Relaxed structures from a DFT study of these cases:
- bis(ethylcyclopentadienyl)ruthenium adsorbed on a full inhibitor layer of octylphosphonic acid (bound by OctPO3H2 → PC8H18O3* + ½ H2; 5.4 per nm²) on bare Cu(111)
- the reaction Ru(EtCp)2 → C14H17Ru* + H* (by C-H scission; Ru(EtCp)2 = bis(ethylcyclopentadienyl)ruthenium) at a full inhibitor layer of octylphosphonic acid (bound by OctPO3H2 → PC8H18O3* + ½ H2; 5.4 per nm²) on bare Cu(111)
- the reaction Ru(EtCp)2 → Ru(EtCp)* + EtCp* (Ru(EtCp)2 = bis(ethylcyclopentadienyl)ruthenium) at a full inhibitor layer of octylphosphonic acid (bound by OctPO3H2 → PC8H18O3* + ½ H2; 5.4 per nm²) on bare Cu(111)
- the reaction [C8H17O3P]H* + Ru(EtCp)2 → [C8H17O3P]Ru(EtCp)* + EtCpH (Ru(EtCp)2 = bis(ethylcyclopentadienyl)ruthenium) at a full inhibitor layer of octylphosphonic acid (bound by OctPO3H2 → PC8H18O3* + ½ H2; 5.4 per nm²) on bare Cu(111)
- bis(ethylcyclopentadienyl)ruthenium adsorbed on a full inhibitor layer of octylphosphonic acid (bound by OctPO3H2 → PC8H18O3* + ½ H2; 5.4 per nm²), less one molecule per cell, on bare Cu(111)
- the reaction Ru(EtCp)2 → C14H17Ru* + H* (by C-H scission; Ru(EtCp)2 = bis(ethylcyclopentadienyl)ruthenium) at a full inhibitor layer of octylphosphonic acid (bound by OctPO3H2 → PC8H18O3* + ½ H2; 5.4 per nm²), less one molecule per cell, on bare Cu(111)
- the reaction Ru(EtCp)2 → Ru(EtCp)* + EtCp* (Ru(EtCp)2 = bis(ethylcyclopentadienyl)ruthenium) at a full inhibitor layer of octylphosphonic acid (bound by OctPO3H2 → PC8H18O3* + ½ H2; 5.4 per nm²), less one molecule per cell, on bare Cu(111)
- the reaction [C8H17O3P]H* + Ru(EtCp)2 → [C8H17O3P]Ru(EtCp)* + EtCpH (Ru(EtCp)2 = bis(ethylcyclopentadienyl)ruthenium) at a full inhibitor layer of octylphosphonic acid (bound by OctPO3H2 → PC8H18O3* + ½ H2; 5.4 per nm²), less one molecule per cell, on bare Cu(111)

They can include metastable forms and reference structures, such as a clean host or a free molecule. Learned potentials proposed many of the starting structures, and made any amorphous part.

A slab (C78Cu108H162O24P8Ru), relaxed in r2SCAN+rVV10 with the first 54 atoms held:
381
Lattice="13.0813 0 0 -6.5407 11.3288 0 0 0 40" pbc="T T F"
Cu 2.907 0 6
Cu 7.267 0 6
Cu 11.628 0 6
Cu 0.727 1.259 6
Cu 5.087 1.259 6
Cu 9.448 1.259 6
Cu -1.454 2.518 6
Cu 2.907 2.518 6
Cu 7.267 2.518 6
Cu 0.727 3.776 6
Cu 5.087 3.776 6
Cu 9.448 3.776 6
Cu -1.454 5.035 6
Cu 2.907 5.035 6
Cu 7.267 5.035 6
Cu -3.634 6.294 6
Cu 0.727 6.294 6
Cu 5.087 6.294 6
Cu -1.454 7.553 6
Cu 2.907 7.553 6
Cu 7.267 7.553 6
Cu -3.634 8.811 6
Cu 0.727 8.811 6
Cu 5.087 8.811 6
Cu -5.814 10.07 6
Cu -1.453 10.07 6
Cu 2.907 10.07 6
Cu 1.454 0 8.056
Cu 5.814 0 8.056
Cu 10.174 0 8.056
Cu -0.727 1.259 8.056
Cu 3.634 1.259 8.056
Cu 7.994 1.259 8.056
Cu 1.454 2.518 8.056
Cu 5.814 2.518 8.056
Cu 10.174 2.518 8.056
Cu -0.727 3.776 8.056
Cu 3.634 3.776 8.056
Cu 7.994 3.776 8.056
Cu -2.907 5.035 8.056
Cu 1.454 5.035 8.056
Cu 5.814 5.035 8.056
Cu -0.727 6.294 8.056
Cu 3.634 6.294 8.056
Cu 7.994 6.294 8.056
Cu -2.907 7.553 8.056
Cu 1.454 7.553 8.056
Cu 5.814 7.553 8.056
Cu -5.087 8.811 8.056
Cu -0.727 8.811 8.056
Cu 3.634 8.811 8.056
Cu -2.907 10.07 8.056
Cu 1.454 10.07 8.056
Cu 5.814 10.07 8.056
Cu 2.177 1.251 10.098
Cu -0.034 2.513 10.098
Cu 4.345 2.506 10.07
Cu 2.171 3.755 10.149
Cu 6.561 3.753 10.097
Cu 10.904 3.759 10.144
Cu 0 5.002 10.133
Cu 4.349 5.034 10.087
Cu 8.718 5.01 10.059
Cu -2.178 6.258 10.093
Cu 2.182 6.257 10.082
Cu 6.555 6.283 10.123
Cu -0.015 7.537 10.072
Cu 4.366 7.525 10.089
Cu 8.71 7.542 10.094
Cu -2.195 8.794 10.056
Cu 2.162 8.795 10.093
Cu 6.53 8.784 10.14
Cu -0.007 10.045 10.099
Cu -4.396 10.066 10.139
Cu 4.349 10.061 10.095
Cu -2.217 11.325 10.109
Cu 2.151 11.316 10.124
Cu 6.516 11.309 10.088
Cu 10.872 1.233 10.169
Cu 6.523 1.255 10.151
Cu 8.71 2.476 10.165
Cu 0.708 1.263 12.029
Cu 5.101 3.775 12.013
Cu 9.457 6.267 12.049
Cu 5.041 1.245 12.129
Cu 2.92 2.514 12.147
Cu 9.468 3.754 12.1
Cu 7.285 5.025 12.104
Cu 0.755 6.277 12.054
Cu 5.132 6.283 12.13
Cu 2.914 7.522 12.055
Cu -1.493 7.552 12.067
Cu -3.627 8.824 12.083
Cu 0.685 8.794 12.14
Cu 5.024 8.756 12.111
Cu 2.884 10.033 12.096
Cu -1.507 10.061 12.051
Cu 0.628 11.278 12.143
Cu 11.579 2.488 12.192
Cu 0.721 3.743 12.193
Cu 2.927 5.021 12.174
Cu -1.419 5.07 12.217
Cu 7.318 7.561 12.206
Cu 7.206 10.052 12.177
Cu -3.733 11.307 12.21
Cu 5.08 11.313 12.161
Cu 9.374 1.186 12.25
Cu 7.224 2.511 12.261
O 8.782 4.797 13.733
O 0.847 7.522 13.771
O 4.227 1.946 13.857
O -2.856 8.724 13.938
O 6.043 10.487 13.902
O 0.779 3.329 14.127
O 5.404 6.109 14.065
O 4.015 9.033 14.139
O 0.224 11.056 14.121
O 9.168 0.521 14.164
O 11.511 2.366 14.194
O 3.089 5.06 14.177
O 7.94 7.647 14.197
O 2.377 0.291 14.272
O 7.119 3.02 14.334
O -1.114 5.999 14.252
H -1.075 11.171 14.846
P 3.584 1.004 14.892
H 10.17 2.718 14.883
H 5.699 3.61 14.942
P 8.257 3.897 14.873
H 1.817 5.37 14.936
P 4.386 5.389 14.929
P 0.094 6.736 14.858
P -3.831 8.044 14.896
H 6.745 8.067 14.949
H 2.698 9.364 14.871
P 5.211 9.649 14.889
H 1.001 0.84 14.951
P -0.271 2.633 14.973
H -2.39 6.396 14.951
P 1.512 11.187 14.954
O 1.953 9.756 15.428
O -1.911 11.295 15.415
O 0.327 1.295 15.536
O 9.431 3.069 15.479
O 5.024 4.08 15.51
O 1.091 5.754 15.537
O -3.144 6.782 15.513
O 6.063 8.53 15.552
H -1.146 8.48 15.904
H 10.595 0.051 16.039
H 7.001 5.582 15.964
H -4.871 9.837 16.023
H 2.434 2.698 16.058
H 3.299 7.115 16.089
H 6.98 1.512 16.212
H -1.347 4.342 16.157
C -0.37 7.783 16.235
C 7.763 4.872 16.292
C -4.173 9.058 16.337
C 4.759 10.603 16.34
C 3.154 1.932 16.362
C 3.986 6.323 16.402
H 0.523 8.379 16.435
C 7.651 0.697 16.492
C -0.695 3.523 16.47
H 8.651 5.455 16.532
H 4.067 2.467 16.627
H -3.232 9.564 16.577
H 5.682 11.123 16.608
H 4.907 6.822 16.715
H 0.221 3.985 16.845
H 8.569 1.169 16.853
H 10.887 2.111 17.155
H 2.544 4.916 17.206
H -0.383 10.618 17.196
H 1.788 0.528 17.291
H 6.452 3.46 17.284
H -1.653 6.374 17.263
H 7.511 7.683 17.254
H 3.354 9.237 17.271
C 7.318 4.082 17.52
C -0.787 7.002 17.483
C -4.706 8.284 17.544
C 4.262 9.785 17.533
C 2.653 1.136 17.563
C -1.367 2.695 17.564
C 3.393 5.511 17.552
C 0.478 11.166 17.589
H 8.121 3.406 17.834
H 0.025 6.328 17.775
H 5.018 9.038 17.799
H 3.436 0.446 17.899
H 4.141 4.802 17.922
H -3.94 7.583 17.893
H 1.198 10.418 17.936
H -0.649 1.978 17.976
H 10.464 4.304 18.237
H 1.545 2.811 18.32
H 6.23 5.755 18.322
H 2.213 7.147 18.291
H -1.874 8.654 18.334
H 7.227 9.929 18.316
H 5.834 1.442 18.379
H 9.81 0.128 18.456
C 2.261 2.072 18.702
C -1.891 3.602 18.67
C 6.957 5.011 18.672
C 2.939 6.421 18.684
C -1.129 7.912 18.653
C -5.111 9.209 18.685
C 3.98 10.671 18.739
C 6.564 0.712 18.754
H -0.242 8.486 18.948
H 3.138 2.65 19.023
H 7.844 5.582 18.975
H 3.794 7.015 19.036
H -4.245 9.807 19
H 4.899 11.195 19.034
H 7.415 1.304 19.117
H -1.068 4.221 19.05
H 9.683 2.283 19.458
H 1.44 5.118 19.512
H -2.545 6.557 19.537
H 0.803 0.746 19.555
H 5.506 3.694 19.552
H 6.506 7.908 19.573
H 2.525 9.353 19.617
H -1.444 10.686 19.556
C 10.545 2.855 19.826
C -1.669 7.141 19.85
C 1.646 1.36 19.897
C 6.381 4.275 19.872
C 2.324 5.672 19.855
C 7.398 8.466 19.885
C 3.424 9.902 19.928
C -0.596 11.281 19.918
H 11.25 2.112 20.221
H 7.11 3.539 20.235
H 3.032 4.912 20.213
H -0.923 6.404 20.176
H 8.12 7.711 20.223
H 4.146 9.136 20.24
H 2.374 0.658 20.324
H 0.129 10.561 20.321
H 0.448 3.025 20.549
H 4.759 1.604 20.601
H 9.388 4.514 20.562
H 5.264 5.943 20.646
H 1.234 7.347 20.652
H -2.782 8.777 20.681
H 6.328 10.14 20.711
H 8.909 0.234 20.794
C 5.465 0.879 21.029
C 1.164 2.313 20.982
C 10.101 3.776 20.953
C 5.982 5.198 21.014
C 1.94 6.585 21.01
C -2.051 8.032 21.021
C 7.043 9.379 21.05
C 3.082 10.792 21.114
H 2.008 2.92 21.335
H -2.117 4.355 21.305
H 6.86 5.768 21.345
H 2.829 7.137 21.341
H -1.172 8.604 21.346
H 10.522 0.006 21.435
H 6.311 1.473 21.4
H -5.143 9.933 21.362
H -0.362 1.047 21.819
H 8.589 2.488 21.786
H -2.537 10.838 21.815
H 4.492 3.903 21.87
H 0.435 5.308 21.873
H -3.507 6.699 21.881
H 5.551 8.11 21.946
H 1.601 9.489 21.972
C 9.473 3.043 22.129
C 4.792 0.171 22.197
C 0.518 1.605 22.165
C 5.38 4.459 22.2
C 1.333 5.851 22.197
C -2.628 7.272 22.207
C 6.461 8.645 22.25
C 2.502 10.028 22.295
H 10.173 2.284 22.502
H 2.035 5.083 22.545
H 1.21 0.852 22.56
H 6.091 3.701 22.551
H -1.9 6.529 22.556
H 7.164 7.869 22.581
H 3.213 9.254 22.613
H 3.479 1.794 22.667
H -1.026 10.844 22.703
H -0.581 3.303 22.889
H 8.396 4.738 22.887
H 4.293 6.129 23.001
H 0.285 7.544 22.997
H -3.751 8.917 22.998
H 5.444 10.344 23.08
H 7.983 0.354 23.163
C 4.181 1.141 23.2
C 0.109 2.55 23.287
C 9.075 3.967 23.271
C 5.003 5.372 23.358
C 0.981 6.775 23.354
C -3.02 8.184 23.36
C 6.138 9.566 23.419
C 2.156 10.913 23.484
H 4.962 1.804 23.588
H 0.992 3.104 23.626
H 9.962 4.501 23.629
H 5.892 5.925 23.682
H 1.883 7.313 23.667
H -2.144 8.769 23.666
H 7.051 10.094 23.722
H 9.595 0.125 23.804
H -3.816 11.07 23.99
H 7.516 2.707 24.083
H 11.649 1.299 24.162
H 3.517 4.062 24.247
H -0.527 5.507 24.268
H 8.614 6.853 24.275
H 4.628 8.314 24.348
C 3.465 0.458 24.356
C 8.411 3.235 24.427
H 0.673 9.598 24.359
C -0.534 1.84 24.47
C 4.406 4.627 24.545
C 0.377 6.053 24.551
C -3.591 7.443 24.56
C 5.547 8.842 24.62
C 1.58 10.133 24.656
H 0.151 1.11 24.91
H 9.081 2.488 24.86
H 2.938 1.184 24.981
H 5.123 3.916 24.964
H 1.08 5.326 24.966
H -2.856 6.756 24.988
H 6.245 8.099 25.015
H 2.295 9.386 25.015
H -2.376 11.248 24.999
H 8.107 3.915 25.225
H -0.822 2.546 25.252
H 4.115 5.313 25.343
H 0.108 6.751 25.348
H -3.895 8.133 25.35
H 5.305 9.537 25.427
H 1.318 10.777 25.496
H 6.325 1.412 25.567
H -1.33 9.25 25.734
C 6.216 1.491 26.638
C -1.326 9.321 26.811
H 4.062 2.036 26.879
C 5.015 1.821 27.336
H 0.79 8.826 27.33
H -3.44 9.886 27.292
H 8.273 1.026 27.398
C 7.245 1.28 27.607
C -2.443 9.654 27.636
C -0.202 9.091 27.661
Ru -0.884 11.149 27.922
C 5.287 1.811 28.742
H 2.526 2.449 28.678
C 6.671 1.477 28.901
C -0.614 9.279 29.021
C -2.004 9.625 28.996
H 2.758 0.802 29.263
H 2.144 8.706 29.318
C 2.879 1.855 29.523
H 1.836 10.396 29.714
H 7.189 1.4 29.845
C 4.337 2.161 29.844
H -2.613 9.822 29.866
H 4.441 3.229 30.072
C 1.696 9.371 30.059
C 0.214 9.071 30.25
H 2.236 2.08 30.375
H 0.095 8.031 30.579
H 4.64 1.626 30.749
H 2.243 9.239 30.993
H -0.192 9.692 31.053

A slab (C78Cu108H162O24P8Ru), relaxed in r2SCAN+rVV10 with the first 54 atoms held:
381
Lattice="13.0813 0 0 -6.5407 11.3288 0 0 0 40" pbc="T T F"
Cu 2.907 0 6
Cu 7.267 0 6
Cu 11.628 0 6
Cu 0.727 1.259 6
Cu 5.087 1.259 6
Cu 9.448 1.259 6
Cu -1.454 2.518 6
Cu 2.907 2.518 6
Cu 7.267 2.518 6
Cu 0.727 3.776 6
Cu 5.087 3.776 6
Cu 9.448 3.776 6
Cu -1.454 5.035 6
Cu 2.907 5.035 6
Cu 7.267 5.035 6
Cu -3.634 6.294 6
Cu 0.727 6.294 6
Cu 5.087 6.294 6
Cu -1.454 7.553 6
Cu 2.907 7.553 6
Cu 7.267 7.553 6
Cu -3.634 8.811 6
Cu 0.727 8.811 6
Cu 5.087 8.811 6
Cu -5.814 10.07 6
Cu -1.453 10.07 6
Cu 2.907 10.07 6
Cu 1.454 0 8.056
Cu 5.814 0 8.056
Cu 10.174 0 8.056
Cu -0.727 1.259 8.056
Cu 3.634 1.259 8.056
Cu 7.994 1.259 8.056
Cu 1.454 2.518 8.056
Cu 5.814 2.518 8.056
Cu 10.174 2.518 8.056
Cu -0.727 3.776 8.056
Cu 3.634 3.776 8.056
Cu 7.994 3.776 8.056
Cu -2.907 5.035 8.056
Cu 1.454 5.035 8.056
Cu 5.814 5.035 8.056
Cu -0.727 6.294 8.056
Cu 3.634 6.294 8.056
Cu 7.994 6.294 8.056
Cu -2.907 7.553 8.056
Cu 1.454 7.553 8.056
Cu 5.814 7.553 8.056
Cu -5.087 8.811 8.056
Cu -0.727 8.811 8.056
Cu 3.634 8.811 8.056
Cu -2.907 10.07 8.056
Cu 1.454 10.07 8.056
Cu 5.814 10.07 8.056
Cu 2.176 1.251 10.098
Cu -0.034 2.514 10.1
Cu 4.345 2.506 10.069
Cu 2.17 3.755 10.149
Cu 6.56 3.753 10.097
Cu 10.905 3.759 10.145
Cu 0 5.003 10.135
Cu 4.349 5.033 10.086
Cu 8.718 5.01 10.06
Cu -2.178 6.257 10.093
Cu 2.181 6.257 10.083
Cu 6.555 6.283 10.122
Cu -0.015 7.537 10.073
Cu 4.366 7.526 10.088
Cu 8.71 7.541 10.094
Cu -2.195 8.793 10.055
Cu 2.161 8.796 10.094
Cu 6.53 8.784 10.139
Cu -0.007 10.045 10.099
Cu -4.396 10.066 10.138
Cu 4.349 10.062 10.095
Cu -2.218 11.325 10.109
Cu 2.152 11.316 10.125
Cu 6.516 11.309 10.089
Cu 10.873 1.234 10.17
Cu 6.523 1.255 10.15
Cu 8.71 2.476 10.165
Cu 0.708 1.262 12.03
Cu 5.1 3.774 12.013
Cu 5.041 1.244 12.129
Cu 2.919 2.513 12.146
Cu 9.468 3.753 12.1
Cu 7.285 5.025 12.104
Cu 0.754 6.278 12.057
Cu 5.131 6.283 12.126
Cu 9.457 6.267 12.05
Cu 2.913 7.522 12.054
Cu -1.492 7.551 12.066
Cu -3.627 8.824 12.082
Cu 0.685 8.794 12.141
Cu 5.025 8.756 12.109
Cu 2.884 10.033 12.099
Cu -1.507 10.06 12.05
Cu 0.628 11.278 12.142
Cu 11.579 2.488 12.195
Cu 0.72 3.743 12.197
Cu 2.925 5.021 12.174
Cu -1.419 5.07 12.22
Cu 7.317 7.561 12.204
Cu 7.206 10.051 12.176
Cu -3.733 11.307 12.208
Cu 5.08 11.314 12.161
Cu 9.374 1.186 12.25
Cu 7.224 2.511 12.259
O 8.786 4.796 13.731
O 0.836 7.526 13.776
O 4.228 1.943 13.855
O -2.863 8.728 13.938
O 6.041 10.487 13.9
O 0.774 3.339 14.135
O 5.407 6.106 14.058
O 4.009 9.037 14.137
O 0.222 11.051 14.117
O 9.165 0.52 14.163
O 11.509 2.37 14.199
O 3.086 5.063 14.175
O 7.935 7.646 14.194
O 2.372 0.294 14.269
O 7.12 3.022 14.33
O -1.119 5.996 14.259
H -1.079 11.165 14.841
P 3.583 1.002 14.888
H 10.171 2.719 14.885
H 5.7 3.609 14.936
P 8.258 3.898 14.871
H 1.81 5.376 14.941
P 4.387 5.388 14.923
P 0.086 6.739 14.865
P -3.838 8.046 14.895
H 6.739 8.065 14.944
H 2.693 9.365 14.875
P 5.207 9.65 14.887
H 0.999 0.846 14.952
P -0.275 2.638 14.98
H -2.395 6.398 14.951
P 1.508 11.187 14.953
O 1.951 9.758 15.434
O -1.915 11.289 15.409
O 0.326 1.3 15.539
O 9.429 3.067 15.479
O 5.024 4.077 15.503
O 1.089 5.762 15.544
O -3.149 6.786 15.512
O 6.057 8.527 15.546
H -1.154 8.484 15.907
H 10.594 0.052 16.041
H 7 5.583 15.96
H -4.882 9.839 16.022
H 2.437 2.697 16.058
H 3.305 7.115 16.084
H 6.971 1.516 16.198
H -1.353 4.343 16.169
C -0.382 7.786 16.242
C 7.763 4.874 16.288
C -4.182 9.06 16.335
C 4.76 10.604 16.339
C 3.155 1.93 16.36
C 3.991 6.322 16.396
H 0.513 8.381 16.444
C 7.639 0.702 16.485
C -0.699 3.525 16.48
H 8.651 5.458 16.527
H 4.071 2.463 16.624
H -3.242 9.566 16.576
H 5.684 11.124 16.604
H 4.912 6.821 16.71
H 8.556 1.174 16.851
H 0.218 3.988 16.852
H 10.883 2.117 17.173
H 2.555 4.905 17.192
H -0.393 10.616 17.18
H 1.787 0.529 17.29
H 6.454 3.461 17.281
H -1.67 6.38 17.269
H 7.499 7.687 17.254
H 3.361 9.233 17.273
C 7.319 4.084 17.516
C 3.397 5.507 17.542
C -0.804 7.008 17.491
C -4.714 8.285 17.543
C 4.267 9.785 17.533
C 2.656 1.132 17.561
C -1.366 2.698 17.579
C 0.458 11.174 17.58
H 8.124 3.41 17.83
H 0.006 6.334 17.788
H 5.025 9.042 17.8
H 3.438 0.437 17.89
H 4.148 4.804 17.918
H -3.949 7.579 17.885
H 1.18 10.435 17.943
H -0.648 1.977 17.985
H 5.791 1.448 18.342
H 1.553 2.803 18.332
H 10.474 4.31 18.262
H 6.231 5.757 18.315
H 2.2 7.135 18.269
H -1.893 8.664 18.334
H 7.229 9.931 18.325
H 9.809 0.128 18.448
C 6.522 0.726 18.731
C 2.275 2.066 18.705
C -1.882 3.604 18.69
C 6.959 5.015 18.667
C 2.93 6.416 18.668
C -1.15 7.922 18.658
C -5.11 9.208 18.688
C 3.98 10.673 18.736
H 3.156 2.645 19.016
H 7.845 5.586 18.97
H 3.777 7.018 19.023
H -0.263 8.496 18.954
H -4.24 9.801 19
H 4.896 11.201 19.034
H 7.364 1.328 19.1
H -1.054 4.218 19.069
H 9.697 2.28 19.479
H 5.513 3.69 19.543
H 1.436 5.103 19.488
H -2.578 6.583 19.549
H -1.494 10.708 19.535
H 0.824 0.743 19.574
H 6.509 7.905 19.578
H 2.532 9.341 19.602
C 10.554 2.858 19.848
C 2.314 5.664 19.836
C 1.676 1.35 19.905
C 6.382 4.28 19.866
C -1.694 7.157 19.857
C 7.403 8.463 19.888
C 3.417 9.907 19.924
C -0.642 11.298 19.895
H 11.262 2.12 20.248
H 7.114 3.552 20.238
H 3.026 4.911 20.2
H -0.955 6.411 20.18
H 8.125 7.707 20.223
H 2.407 0.64 20.315
H 4.145 9.156 20.259
H 0.08 10.574 20.295
H 4.716 1.619 20.601
H 0.5 3.017 20.585
H 9.386 4.514 20.573
H 5.248 5.945 20.621
H 1.205 7.332 20.618
H 8.868 0.24 20.737
H -2.785 8.804 20.703
H 6.335 10.136 20.716
C 5.433 0.896 21.011
C 1.217 2.299 21.004
C 10.098 3.779 20.971
C 5.966 5.205 21
C 1.917 6.579 20.983
C -2.057 8.051 21.034
C 7.05 9.375 21.055
C 3.033 10.805 21.091
H 2.07 2.898 21.349
H -2.124 4.362 21.329
H 6.837 5.78 21.339
H 2.799 7.142 21.315
H -1.169 8.614 21.349
H 10.457 0.027 21.44
H 6.285 1.492 21.365
H -5.135 9.928 21.368
H -0.279 1.002 21.845
H 8.592 2.478 21.793
H 4.478 3.897 21.838
H 0.419 5.294 21.847
H -2.591 10.905 21.846
H -3.53 6.751 21.919
H 5.566 8.094 21.947
H 1.551 9.468 21.884
C 9.464 3.046 22.144
C 4.797 0.18 22.194
C 0.582 1.589 22.192
C 5.353 4.466 22.18
C 1.311 5.847 22.171
C -2.627 7.295 22.227
C 6.466 8.641 22.255
C 2.406 10.05 22.253
H 10.168 2.298 22.53
H 6.067 3.719 22.549
H 2.018 5.088 22.53
H -1.912 6.526 22.547
H 1.292 0.86 22.604
H 7.177 7.878 22.599
H 3.122 9.313 22.641
H -1.026 10.798 22.623
H 3.595 1.835 22.841
H -0.574 3.263 22.877
H 8.347 4.725 22.882
H 0.246 7.54 22.937
H 7.782 0.368 22.982
H 4.239 6.131 22.95
H -3.67 8.967 23.072
H 5.421 10.335 23.056
C 4.32 1.138 23.278
C 0.133 2.537 23.295
C 9.039 3.971 23.277
C 4.945 5.381 23.326
C 0.943 6.782 23.313
C -2.959 8.201 23.405
C 6.119 9.569 23.412
C 1.938 10.952 23.386
H 5.164 1.755 23.608
H 0.995 3.122 23.638
H 9.914 4.527 23.634
H 1.838 7.332 23.627
H 5.822 5.941 23.669
H -2.055 8.747 23.703
H 7.022 10.109 23.723
H 9.33 0.192 23.777
H 7.511 2.675 24.104
H 0.436 9.582 24.132
H 11.698 1.253 24.169
H 3.449 4.059 24.182
H -0.552 5.501 24.229
H -3.674 11.128 24.178
H 8.641 6.917 24.335
H 4.605 8.315 24.333
C 8.388 3.237 24.44
C 3.702 0.439 24.479
C -0.505 1.826 24.48
C 4.325 4.634 24.498
C 0.331 6.079 24.515
C 1.268 10.182 24.514
C -3.53 7.46 24.605
C 5.518 8.849 24.612
H 0.196 1.124 24.941
H 9.078 2.52 24.894
H 5.038 3.929 24.935
H 1.042 5.385 24.974
H -2.816 6.73 24.994
H 6.215 8.114 25.021
H 1.972 9.493 24.99
H -2.104 11.141 24.99
H 3.324 1.158 25.21
H -0.824 2.534 25.248
H 8.062 3.924 25.224
H 4.008 5.318 25.289
H 0.025 6.797 25.28
H 0.868 10.838 25.289
H -3.776 8.145 25.42
H 5.264 9.55 25.411
H 6.309 1.602 26.008
H -1.173 9.253 26.061
H 3.967 2.59 26.949
H 1.169 8.31 26.996
H 8.472 0.428 27.145
C 6.499 1.499 27.068
C -1.354 9.39 27.118
H -3.318 10.475 27.173
H 5.412 4.613 27.423
H -0.249 6.282 27.583
C 7.642 0.88 27.667
C -2.49 10.03 27.706
C 4.384 2.77 27.943
H 3.751 4.853 27.978
C 0.774 8.154 28.004
C 5.632 1.963 28.11
C 4.657 4.265 28.131
H 1.437 6.082 28.074
C 0.529 6.663 28.247
C -0.48 8.954 28.166
Ru -0.692 11.125 28.26
H 3.632 2.44 28.666
H 1.536 8.518 28.699
C 7.489 0.959 29.086
H 5.028 4.467 29.138
C -2.328 9.988 29.125
H 0.203 6.487 29.274
C 6.252 1.624 29.357
C -1.092 9.327 29.407
H 8.177 0.57 29.821
H -3.012 10.397 29.855
H 5.843 1.83 30.336
H -0.677 9.147 30.389
